First-principles data

formula  space group  functional  tuned amount of Fock exchange in the short range [%]  Wannier spread Ω of the orbital used for tuning [Å²]
SrZnSnSe4  I222  an optimally tuned hybrid (PBE-based)  32.4  2.40
Tl4V2O7  P-3m1  an optimally tuned hybrid (PBE-based)  17.7  1.49